DFT results

We ran vdW-DF2 on C5H5N adsorbed on clean Ru(101̄0) (non-dissociative adsorption, θ = 1.09 nm⁻²) and found that its shortest bond from adsorbate N to surface Ru is 2.18 Å.